Calculated properties

GGA-PBEsol run on non-polar orthorhombic (Pbcn) HfO2 with C on 3.12% of the anion sites and compensating vacancies on 3.12% of the O sites, unstrained Hf32C2O60 supercell (remark: not checked against measurements) finished: energy relative to the polar Pca21 phase = 99.0 meV per formula unit
HSE06 on r²SCAN+rVV10 geometries run on antipolar orthorhombic (Pbca) Hf0.5Zr0.5O2 with Zn on 3.12% of the cation sites and W on 3.12% of the cation sites, stress-free, one quasi-random Hf15Zr15ZnWO64 cell (remark: not checked against measurements) finished: energy relative to the polar Pca21 phase = -8.5 meV per formula unit
HSE06 on r²SCAN+rVV10 geometries run on antipolar orthorhombic (Pbca) HfO2 co-doped with 6.25 cat.% Si and 6.25 cat.% Sn, cell and ions relaxed to zero stress, single Hf28Si2Sn2O64 SQS cell (remark: not checked against measurements; the polar phase is strongly distorted) finished: energy relative to the polar Pca21 phase = 41.3 meV per formula unit
GGA-PBEsol run on tetragonal (P42/nmc) Hf0.75Zr0.25O2 with Ge on 6.25% of the cation sites, stress-free, one quasi-random Hf23Zr7Ge2O64 cell (remark: the same calculation in r2SCAN+rVV10 missed its lab check) finished: energy relative to the polar Pca21 phase = 12.0 meV per formula unit
r2SCAN meta-GGA run on Al/H co-substituted tetragonal HfO2 of space group P42/nmc, with Al on 3.12% of cation sites and H on 1.56% of anion sites, cell and ions relaxed to zero stress, single Hf31AlO63H SQS cell (remark: the same calculation in r2SCAN+rVV10 missed its lab check; the tetragonal cell is distorted, and is tetragonal only on average) finished: energy relative to the polar Pca21 phase = 54.4 meV per formula unit
r²SCAN+rVV10 run on Tm-doped m-Hf0.5Zr0.5O2 (P21/c), 18.8 cat% Tm, with 4.69% compensating O vacancies, cell and ions relaxed to zero stress, single Hf13Zr13Tm6O61 SQS cell (remark: not checked against measurements; the polar phase is strongly distorted) finished: energy relative to the polar Pca21 phase = -10.3 meV per formula unit
DFT-LDA run on antipolar orthorhombic (Pbca) HfO2 co-doped with 12.5 cat.% Y and 6.25 cat.% W, cell and ions relaxed to zero stress, single Hf26Y4W2O64 SQS cell (remark: not checked against measurements) finished: energy relative to the polar Pca21 phase = -12.0 meV per formula unit
r2SCAN meta-GGA run on Tm-doped m-ZrO2 (P21/c), 12.5 cat% Tm, with 3.12% compensating O vacancies, cell and ions relaxed to zero stress, single Zr28Tm4O62 SQS cell (remark: not checked against measurements) finished: energy relative to the polar Pca21 phase = -33.9 meV per formula unit